| Crystal | Symmetry | Case | Method | Result |
|---|---|---|---|---|
| Ni3Fe | R-3m | +1% (11-20) biaxial strain, out-of-plane dimension fixed | DFT-PBEsol | mean nearest-neighbor separation 2.460 angstrom; shortest bond length from Fe to its first coordination sphere 2.460 angstrom; longest Fe–neighbour distance in the first coordination sphere 2.487 angstrom |
| MnP-type PdSi | - | +1.5% (001) biaxial strain, out-of-plane dimension fixed | DFT-PBE | mean nearest-neighbor separation 2.473 angstrom; shortest bond length from Si to its first coordination sphere 2.473 angstrom; longest Si–neighbour distance in the first coordination sphere 2.836 angstrom |